ordered Hf$_{0.5}$Zr$_{0.5}$O$_2$ [Pc, monoclinic], O–W defect pair (O$_\text{i}$–W$_\text{Hf}$), orthorhombic (polar), (001) planes occupied alternately by Hf and Zr, defect charge +2, O site with CN = 3, C1 local symmetry by HSE06 at r²SCAN's lattice -> length of the defect's O-O bond 1.405 Å
α-cristobalite SiO2(101) with 4.9 single silanols per nm², O atom (in Cl3HMoO2; bonded to O and Mo) of the adsorbed product of the step O-MoCl4* + H2O2 → O-MoCl3(OOH)* + HCl (earlier: MoCl5 binds at O-H and loses Cl as HCl), coverage 0.61 per nm² by r²SCAN+rVV10 (remark: the product may have lower forms) -> interatomic distance between bonded O atoms 1.44 Å, d(O–Mo) 1.90 Å, height relative to the topmost heavy atom of the surface before adsorption 2.3 Å
cubic yttrium(III) oxide [Ia-3, cubic], O self-interstitial (O$_\text{i}$), charge state +1, C1 symmetry by HSE06 at r²SCAN's lattice -> length of the defect's O-O bond 1.311 Å
pristine anatase TiO$_2$(101), O atom (bonded to O, and to Ti of the surface) of intact adsorbed O3, surface coverage 0.86 nm⁻² by r²SCAN+rVV10 -> interatomic distance between bonded O atoms 1.29 Å, distance from adsorbate O to the bonded surface Ti atom 2.33 Å, height relative to the topmost heavy atom of the surface before adsorption 1.4 Å
hafnium dioxide (HfO$_2$) [Pca2$_1$, orthorhombic], O–Si defect pair (O$_\text{i}$–Si$_\text{Hf}$), charge state +1, C1 symmetry by RPBE at r²SCAN's lattice -> length of the defect's O-O bond 1.361 Å, interatomic distance d_Si–O from the defect Si, averaged over 3 adjacent O atoms 1.777 Å
corundum (aluminium oxide), O–La defect pair (O$_\text{i}$–La$_\text{Al}$), charge state 0, C1 symmetry by HSE06 at r²SCAN's lattice -> length of the defect's O-O bond 1.405 Å